compound  space group  method  remark  top zone-centre optical mode [1/cm]
ZrSn₃Te₈  R3̄m  PET-OMat-S (machine-learned potential)  without LO-TO splitting  175